Computed values

Within PBEsol, a neutral native O interstitial (O_{i}) in cubic Ba4Cu3O6Se (Im-3m, no. 229) (28-atom cell, from the pure elements) is found to have a defect formation energy of -0.8 eV.
A neutral Sn antisite on the Ni site (SnNi) in cubic NiSn2 (Fm-3m, no. 225) (24-atom cell) was studied in r²SCAN+SOC (remark: doubtful), where its density of states within about 0.4 eV of the Fermi level equals 0.443 states/eV per atom.